DFT results

Crystal & Symmetry & Theory & Largest normal-mode wavenumber at the simulation cell's Brillouin-zone center [cm^-1] & E$_{mix}$ (ref. Pd$_5$In and Pd$_5$Cd, both Cmmm) [meV/atom] \\
\hline
Pd10CdIn & C2/m & r2SCAN & 211.4 & -2.840 \\